At the ωB97M-V//ωB97X-D3(BJ) level, the gas-phase dissociative electron attachment e⁻ + BH2(SMe) → BH(SMe)⁻ + H (remark: not checked against measurements) shows a thermodynamic energy threshold E_thr at 0 K of 3.74 eV.
According to ωB97M-V//ωB97X-D3(BJ), the gas-phase dissociative electron attachment e⁻ + GeF2(NH2)2 → GeF(NH2)2 + F⁻ (remark: not checked against measurements) has a thermodynamic energy threshold E_thr at 0 K of 2.21 eV.
According to PBE0-D3(BJ)//ωB97X-D3(BJ), the gas-phase ion-pair formation e⁻ + SiCl3(Me-amd) → SiCl2(Me-amd)⁺ + Cl⁻ + e⁻ (Me-amd: N,N'-dimethylacetamidinato) (remark: not checked against measurements) has a thermodynamic energy threshold E_thr at 0 K of 5.91 eV.
According to PBE0-D3(BJ)//ωB97X-D3(BJ), gas-phase CF3⁺ production via e⁻ + CF3CO → CF3⁺ + CO + 2e⁻ (parent molecule: trifluoroacetyl radical) (remark: not checked against measurements) has a thermodynamic energy threshold E_thr at 0 K of 9.54 eV.
At the ωB97M-V//ωB97X-D3(BJ) level, the gas-phase dissociative electron attachment e⁻ + iPrOH → iPr + OH⁻ (parent molecule: isopropanol) (remark: not checked against measurements) shows a thermodynamic energy threshold E_thr at 0 K of 2.30 eV.
At the ωB97M-V//ωB97X-D3(BJ) level, the gas-phase dissociative electron attachment e⁻ + ScH2(NH2) → ScH2 + NH2⁻ (remark: not checked against measurements) shows a thermodynamic energy threshold E_thr at 0 K of 3.68 eV.
According to B2GP-PLYP-D3(BJ)//ωB97X-D3(BJ), the gas-phase ion-pair formation e⁻ + Hdmpd → CH3C(CH)CH3⁺ (rearranged) + CH3CCH2⁻ + e⁻ (parent molecule: 2,4-dimethyl-1,3-pentadiene) (remark: not checked against measurements) has a thermodynamic energy threshold E_thr at 0 K of 11.16 eV.
At the r²SCAN-D4//ωB97X-D3(BJ) level, the gas-phase dissociative ionization e⁻ + nOctSH → CH3CH2CH2CH2CH2CH2CH2CHSH⁺ + H + 2 e⁻ (parent molecule: 1-octanethiol) (remark: not checked against measurements) shows a thermodynamic energy threshold E_thr at 0 K of 10.42 eV.
According to CCSD(T)//ωB97X-D3(BJ), the gas-phase dissociative ionization e⁻ + IrMe → Ir⁺ + CH3 + 2 e⁻ (remark: not checked against measurements; a ground state's spin is unsure) has a thermodynamic energy threshold E_thr at 0 K of 11.54 eV.
According to CCSD(T)//ωB97X-D3(BJ), the gas-phase dissociative ionization e⁻ + SiMe(CF3) → SiMe⁺ + CF3 + 2 e⁻ (remark: not checked against measurements) has a thermodynamic energy threshold E_thr at 0 K of 10.17 eV.
At the CCSD(T)//ωB97X-D3(BJ) level, the reaction S(O)H(g) + e⁻ → SO(g) + H⁻(g) (remark: not checked against measurements) shows a thermodynamic energy threshold E_thr at 0 K of 1.73 eV.
At the CCSD(T)//ωB97X-D3(BJ) level, the capture of a free electron by vapor-phase IrO(OH) with dissociation to IrO⁻ + OH (remark: not checked against measurements; some of this molecule's thresholds have a large triples correction) shows a thermodynamic energy threshold E_thr at 0 K of 2.59 eV.
According to PBE0-D3(BJ)//ωB97X-D3(BJ), dissociative ionization of gaseous XeF by electron impact to give Xe + F⁺ + 2 e⁻ (remark: not checked against measurements) has a thermodynamic energy threshold E_thr at 0 K of 17.81 eV.
At the CCSD(T)//ωB97X-D3(BJ) level, the gas-phase ion-pair formation e⁻ + LaCl2(OMe) → LaCl(OMe)⁺ + Cl⁻ + e⁻ (remark: not checked against measurements) shows a thermodynamic energy threshold E_thr at 0 K of 7.05 eV.
At the PBE0-D3(BJ)//ωB97X-D3(BJ) level, the gas-phase dissociative ionization e⁻ + MoO2(NEtMe) → MoO(NEtMe) + O⁺ + 2 e⁻ (remark: not checked against measurements) shows a thermodynamic energy threshold E_thr at 0 K of 20.24 eV.
According to ωB97M-V//ωB97X-D3(BJ), ion-pair production in the gas phase (e + SnF3(NH2) → SnF2(NH2)⁺ + F⁻ + e) (remark: not checked against measurements; a structure keeps a stray imaginary mode) has a thermodynamic energy threshold E_thr at 0 K of 10.09 eV.
At the B2GP-PLYP-D3(BJ)//ωB97X-D3(BJ) level, the gas-phase dissociative ionization e⁻ + AlH2Et → AlH2 + C2H5⁺ + 2 e⁻ (remark: not checked against measurements) shows a thermodynamic energy threshold E_thr at 0 K of 11.27 eV.
At the CCSD(T)//ωB97X-D3(BJ) level, the gas-phase ion-pair formation e⁻ + SnMe2(NH2)2 → SnMe2(NH2)⁺ + NH2⁻ + e⁻ (remark: not checked against measurements) shows a thermodynamic energy threshold E_thr at 0 K of 8.76 eV.
At the B2GP-PLYP-D3(BJ)//ωB97X-D3(BJ) level, the gas-phase ion-pair formation e⁻ + AlMe(nPr) → Al(nPr)⁺ + CH3⁻ + e⁻ (remark: not checked against measurements) shows a thermodynamic energy threshold E_thr at 0 K of 9.19 eV.
At the CCSD(T)//ωB97X-D3(BJ) level, the reaction GeCl2(g) + e⁻ → GeCl(g) + Cl⁻(g) (remark: not checked against measurements) shows a thermodynamic energy threshold E_thr at 0 K of 0.50 eV.
According to PBE0-D3(BJ)//ωB97X-D3(BJ), the gas-phase DEA channel AlF3(thf) + e⁻ → AlF3⁻ + THF (thf: tetrahydrofuran) (remark: not checked against measurements) has a thermodynamic energy threshold E_thr at 0 K of 0.57 eV.
According to B2GP-PLYP-D3(BJ)//ωB97X-D3(BJ), the gas-phase dissociative ionization e⁻ + Hf(NEt2)4 → Hf(NEt2)3⁺ (rearranged) + NEt2 + 2 e⁻ (remark: not checked against measurements) has a thermodynamic energy threshold E_thr at 0 K of 8.74 eV.
According to r²SCAN-D4//ωB97X-D3(BJ), the reaction CH2ClI(g) + e⁻ → CH2Cl(g) + I⁻(g) (remark: not checked against measurements) has a thermodynamic energy threshold E_thr at 0 K of -1.07 eV.
At the r²SCAN-D4//ωB97X-D3(BJ) level, the capture of a free electron by vapor-phase TaCl4(OSiH3) with dissociation to TaCl4⁻ + SiH3O (remark: not checked against measurements; a ground state's spin is unsure) shows a thermodynamic energy threshold E_thr at 0 K of 2.97 eV.